| Compound | Space group | Functional | Result |
|---|---|---|---|
| SrAg2Se2 | R-3m | r²SCAN | electron density of states mass 0.11 m_e; effective density of conduction states at 300 K 8.9e+17 per cm³; distance to the next conduction band 2.88 eV; hole mass 0.41 m_e; hole density of states mass 1.1 m_e; effective density of valence states at 300 K 3e+19 per cm³ |
| SrLa8Co2 | C2/m | r²SCAN | absorption of a small sphere in water (400 to 700 nm) 17 μm²/μm³; absorption of a small sphere in water (700 to 1350 nm) 4.5 μm²/μm³ |